Task: estimate the PET-OMat-S (machine-learned potential) result for Mg3GaN3 [P6_3/mmc, No. 194].
Answer: minimum optical phonon frequency ω_min at the Γ point (imaginary modes negative) 58.78 cm^-1

Q: What does SevenNet-0 (machine-learned potential) give for CrPt2 [Immm, No. 71] (remark: not the ground state; doubtful: it relaxed to a cell whose proportions differ from the given one's by over 8%)?
A: The minimum optical phonon frequency ω_min at the Γ point (imaginary modes negative) is 84.43 cm^-1.

Q: What does DFT (PBEsol) give for PdNi2In [P4/mmm]?
A: The minimum optical phonon frequency ω_min at the Γ point (imaginary modes negative) is 119.4 cm^-1.

Task: estimate the SevenNet-l3i5 (machine-learned potential) result for MnCo2Se4 [C2/m, No. 12].
Answer: minimum optical phonon frequency ω_min at the Γ point (imaginary modes negative) 89.24 cm^-1